We ran SCAN on BAlAsSb [P3m1] and found that its calculated E_gap is 0.78 eV.
We ran PBE+D3(BJ) on Hf4S7Se [P3m1] (-1.5% biaxial strain in the (0001) plane) (remark: doubtful) and found that its average ε∞ is 10.14 and its n_avg (long-wavelength limit, mean over directions) is 3.184.
When rock salt barium telluride is calculated with GGA-PBEsol (remark: without LO-TO splitting), the highest Γ-point phonon frequency is 95 1/cm.
When Ga₃Al₂Sb₃As₂ [R3m, no. 160] is calculated with MACE-MPA-0 (machine-learned potential), the lowest optical-branch frequency at the BZ center (negative for an imaginary mode) is 33.90 1/cm.
When Ti₂CN [P4/mmm, no. 123] is calculated with r²SCAN, the average DOS within approximately ±0.2 eV of the Fermi level is 0.303 states/eV per atom and the mean carrier speed at the Fermi energy is 6.289 10⁵ m/s.
When cubic lutetium dihydride (-0.5% biaxial strain in the (111) plane) is calculated with GGA-PBEsol, the average DOS within approximately ±0.2 eV of the Fermi level is 0.191 states/eV per atom, the mean carrier speed at the Fermi energy is 7.213 10⁵ m/s, the strain energy is 0.469 meV atom⁻¹ and the average in-plane normal stress (+ tensile, − compressive) is -1.178 GPa.
When HgZnS₂ [P3m1, no. 156] (on the lattice of CdZnS2) is calculated with B3LYP, the calculated E_gap is 1.76 eV.
When BaPbSn₂O₆ [Amm2, no. 38] is calculated with GGA-PBE, the V/N is 14.4 Å^3/atom.